DFT results

* Si(111) capped by a monolayer of H, one on each topmost Si, etch step (*Si)Ge(OH)3 + H2O(g) → *SiH + Ge(OH)4(g) (H2O breaking the last Ge-Si back bond), in-plane supercell area: 1.15 nm2: ωB97M-V//r2SCAN+rVV10 with a CCSD(T) cluster correction (remark: r2SCAN+rVV10 missed its lab check on barriers) activation energy from the adsorbed state 2.17 eV, ETS relative to the separated reactants 1.72 eV, ETS − E_products(ads) 1.76 eV
* α-cristobalite SiO2(101) with 4.9 NH2 per nm², reaction N-H* + AlMe3 → N-AlMe2* + CH4 (first ligand exchange), 1.63 nm² cell: HSE06-D3(BJ)//r2SCAN+rVV10 with a CCSD(T) cluster correction (remark: r2SCAN+rVV10 missed its lab check on barriers; the surface is metastable, as it has a lower form) activation energy from the adsorbed state 1.41 eV, energy of the transition state with respect to the infinitely separated reactants -0.16 eV, transition-state energy relative to the adsorbed products 1.62 eV